compound, space group, system, theory, remark, E_f [eV]
HfTaNbN3, P3m1, "neutral O interstitial, 48-atom cell, from the pure elements", MACE-MPA-0 (machine-learned potential), -, 0.44
Sr2TiPbO6, P21/c, "neutral vacant oxygen site (site 3 of 3), 40-atom cell, μ_i = μ_i(pure element)", DFT (PBEsol), -, 2.09
V6IrAl, Pm-3, "neutral vanadium-on-iridium antisite, 32-atom cell, μ_i = μ_i(pure element)", mBEEF, -, 2.44
SrPdF6, R-3, "neutral vacant fluorine site, 32-atom cell, μ_i = μ_i(pure element)", r2SCAN+D3(BJ)-ATM, doubtful: it includes the strain energy of another functional's geometry, 2.68
La4SbSe2S, Imma, "neutral antimony-on-sulfur antisite, 32-atom cell, μ_i = μ_i(pure element)", DFT (PBEsol), -, 1.97
VCrIr6, P-6m2, "neutral V-on-Ir antisite (site 1 of 2), 24-atom cell, from the pure elements", MACE-MPA-0 (machine-learned potential), -, -0.56
Sc6C2PSe3, P-1, "neutral interstitial scandium, 36-atom cell, μ_i = μ_i(pure element)", DFT (PBEsol), -, 3.88
HfNbN2, Pbcm, "neutral niobium-on-hafnium antisite, 32-atom cell, μ_i = μ_i(pure element)", hybrid DFT (HSE06), doubtful: it includes the strain energy of another functional's geometry, 1.12